formula & symmetry & system & functional & remark & result & experiment \\
\hline
Zr$_{6}$FeBi$_{2}$ & P$\bar{6}$2m, hexagonal & - & DFT-PBEsol & - & volume per atom 21.4 Å^3/atom & - \\
ZrPd$_{6}$Bi & P4/mmm, tetragonal & - & DFT-PBEsol & - & E$_{f}$ -0.55 eV atom⁻¹ & - \\
Ba$_{2}$GaO$_{3}$Br & P4/nmm, tetragonal & in the unit cell of Ba$_{2}$InO$_{3}$Br & DFT-HSE06 & - & calculated smallest valence-to-conduction band gap at the same k-point 2.908 eV & - \\
K$_{2}$Ag$_{3}$Br$_{5}$ & C2/m, monoclinic & - & DFT-HSE06 & - & calculated smallest valence-to-conduction band gap at the same k-point 3.388 eV & - \\
MoFe2AuN & P4/mmm & - & PET-OMat-S (machine-learned potential) & - & volume per atom 12.7 Å^3/atom & - \\
Mg$_{3}$Pt$_{3}$Cu$_{2}$ & Immm, orthorhombic & - & DFT-r2SCAN & - & density 11.13 g/cm3; mean nearest-neighbor separation 2.641 angstrom; cell parameter a 3.578 angstrom; b 4.033 angstrom; c 16.24 angstrom; Cu-site bond length averaged over the 12 nearest neighbours 2.703 angstrom & - \\
Mn3Pt4Ni4 & Immm & -2.25% biaxial strain in the (001) plane, other dimensions held & DFT-PBEsol & not the ground state & magnetic moment per atom 0.78 Bohr magnetons per atom & - \\
Zn$_{3}$CdSn$_{2}$O$_{6}$ & P4mm, tetragonal & - & vdW-DF-cx & doubtful: it includes the strain energy of another functional's geometry & E$_{f}$ -1.24 eV atom⁻¹ & - \\
YS$_{2}$ (yttrium disulfide) & P4$_{2}$/mnm, tetragonal & - & DFT-r2SCAN & - & density 3.085 g/cm3; mean nearest-neighbor separation 2.693 angstrom; cell parameter a 6.367 angstrom; c 4.064 angstrom; S-site bond length averaged over the 3 nearest neighbours 2.711 angstrom & YS2 (phase not stated): density 4.35 g/cm³ (x-ray) \\
Ru$_{3}$Co$_{2}$Al$_{5}$ & P2/m, monoclinic & - & DFT-r2SCAN & - & E$_{f}$ -0.66 eV atom⁻¹ & - \\
HfTi$_{2}$Te$_{6}$ & P$\bar{3}$1m, trigonal & biaxial ε$_{∥}$ = +1.2%, (0001) plane & r2SCAN+D3(BJ) & - & volume per atom 28.7 Å^3/atom & - \\
Mg$_{7}$Se$_{5}$Te$_{2}$ & R3m, rhombohedral & -1% uniaxial strain parallel to [11$\bar{2}$0] & DFT-r2SCAN & - & volume per atom 28.1 Å^3/atom & - \\